DFT results

| Crystal | Theory | Remark | Computed slab band gap [eV] |
|---|---|---|---|
| amorphous SiO2/predominantly crystalline HfO2 with an oxide layer of 75% actinium and 25% promethium | r²SCAN with HSE06's opening | a learned potential made the glass; 4f levels left out | 4.819 |
| amorphous SiO2/predominantly crystalline HfO2 with an oxide layer of 50% scandium and 50% tungsten | r²SCAN with HSE06's opening | a learned potential made the glass | 4.091 |
| amorphous SiO2/predominantly crystalline HfO2 with an oxide layer of 75% scandium and 25% lanthanum | r²SCAN with HSE06's opening | a learned potential made the glass | 5.122 |
| amorphous SiO2/predominantly crystalline HfO2 with an oxide layer of 75% lithium and 25% sodium | r²SCAN with HSE06's opening | a learned potential made the glass | 4.939 |
| amorphous SiO2/predominantly crystalline HfO2 with an oxide layer of 75% molybdenum and 25% protactinium | r²SCAN with HSE06's opening | a learned potential made the glass | 3.196 |
| amorphous SiO2/largely crystalline HfO2 with an oxide layer of 50% Be and 50% Ce | r²SCAN with HSE06's opening | a learned potential made the glass | 2.694 |
| amorphous SiO2/predominantly crystalline HfO2 with an oxide layer of 75% calcium and 25% tungsten | r²SCAN with HSE06's opening | a learned potential made the glass | 4.159 |
| a-SiO2/mostly crystalline HfO2 interface with a layer of V oxide at a coverage of 3.6×10¹⁴ cations/cm² | r²SCAN with HSE06's opening | a learned potential made the glass; this method failed its lab check | 3.191 |